VNbB2 (space group Amm2) by MS-PBEl => density of states within about 0.4 eV of the Fermi energy 0.284 states/eV per atom
C2H4Sb4 (space group P2_1/c), (010) in-plane biaxial strain of -1% by rVV10 => density of states within about 0.4 eV of the Fermi energy 0.171 states/eV per atom, strain energy 0.586 meV atom⁻¹, mean biaxial stress (tension positive) -0.526 GPa
IrWO4 (space group I41md) by vdW-DF-cx => density of states within about 0.4 eV of the Fermi energy 0.461 states/eV per atom
InSb (space group Pmna), -1.5% uniaxial deformation along [001] by v2-sregTM => density of states within about 0.4 eV of the Fermi energy 0.523 states/eV per atom
BiIn2IrO8 (space group Cmmm), (001) in-plane biaxial strain of +0.8% by BEEF-vdW => density of states within about 0.4 eV of the Fermi energy 0.207 states/eV per atom, spin polarization near EF 20.36 %, highest spin magnetic moment among all atomic sites 1.002 μ_B
Bi2Sc6SbTe3 (space group C2/m), (001) biaxial strain, ε∥ = -4.5%, ε⊥ = 0 by DFT-HSE06 => density of states within about 0.4 eV of the Fermi energy 0.397 states/eV per atom, strain energy 54.61 meV atom⁻¹, mean biaxial stress (tension positive) -8.300 GPa
MnLaNP (space group P4/nmm), non-spin-polarized by DFT (LDA) => density of states within about 0.4 eV of the Fermi energy 0.633 states/eV per atom
SnGe11 (space group C222) by GFN1-xTB (tight binding) => density of states within about 0.4 eV of the Fermi energy 0.064 states/eV per atom, modulus of rigidity (Hill average) 32.70 GPa, Young's modulus (Voigt–Reuss–Hill average) 84.84 GPa, Hill-averaged Poisson ratio 0.297, empirical-model Hv 4.938 GPa, polycrystalline longitudinal sound velocity 4.712 km s⁻¹
HgBeGe2As4 (space group Fmm2) by DFT (LDA) => density of states within about 0.4 eV of the Fermi energy 0.132 states/eV per atom
SnIr (space group P2_1/c) by vdW-DF2 (remark: doubtful: the average over energy may be far from the value at the Fermi level itself, and can even change the other way) => density of states within about 0.4 eV of the Fermi energy 0.281 states/eV per atom
Zn3Mg3Ni4Sr2 (space group P2/m) by DFT-HSE06 => density of states within about 0.4 eV of the Fermi energy 0.388 states/eV per atom
Fe14AlSn (space group Cmmm), +2% biaxial strain in the (010) plane by DFT-HSE06 => density of states within about 0.4 eV of the Fermi energy 0.354 states/eV per atom, spin polarization near EF -46.26 %, highest spin magnetic moment among all atomic sites 2.996 μ_B
GaAs5 (space group Cc), at 2 GPa by LDA+SOC => density of states within about 0.4 eV of the Fermi energy 0.324 states/eV per atom
Zr4S5Se2Te (space group P3m1), under 8 GPa by DFT (LDA) (remark: doubtful: the average over energy may be far from the value at the Fermi level itself, and can even change the other way) => density of states within about 0.4 eV of the Fermi energy 0.453 states/eV per atom
Ni6TiHf4Mg (space group Imm2), (001) in-plane biaxial strain of -1% by DFT-PBEsol => density of states within about 0.4 eV of the Fermi energy 0.790 states/eV per atom, strain energy 2.046 meV atom⁻¹, mean biaxial stress (tension positive) -2.050 GPa
MnGa4CuSe8 (space group R3m) by DFT-PBEsol => density of states within about 0.4 eV of the Fermi energy 0.301 states/eV per atom, spin polarization near EF -14.02 %, highest spin magnetic moment among all atomic sites 3.336 μ_B
PdSe2 (space group Pa-3), under 4 GPa by AM05 => density of states within about 0.4 eV of the Fermi energy 0.550 states/eV per atom
Be5Fe (space group F-43m), spins ferromagnetic by DFT-HSE06 => density of states within about 0.4 eV of the Fermi energy 0.212 states/eV per atom, spin polarization near EF -52.82 %, highest spin magnetic moment among all atomic sites 2.431 μ_B
LaCdSrBaTe4 (space group Imma), ordering with Imma symmetry, 100% of pairs unlike by DFT-HSE06 => density of states within about 0.4 eV of the Fermi energy 0.478 states/eV per atom
Zr2Hf3Se7Te3 (space group P3m1) by DFT (LDA) => density of states within about 0.4 eV of the Fermi energy 0.247 states/eV per atom
PdIrHf2Si2 (space group Pmc2_1) by DFT-HSE06 => density of states within about 0.4 eV of the Fermi energy 0.383 states/eV per atom
Ni3PtY4 (space group I4/mmm) by r²SCAN+rVV10 => density of states within about 0.4 eV of the Fermi energy 0.630 states/eV per atom
Sc3Ni2Cu (space group P-3m1) by WC => density of states within about 0.4 eV of the Fermi energy 0.728 states/eV per atom
AgCu2La8 (space group C2/m), (010) biaxial strain, ε∥ = -2.4%, ε⊥ = 0 by DFT (LDA) => density of states within about 0.4 eV of the Fermi energy 1.132 states/eV per atom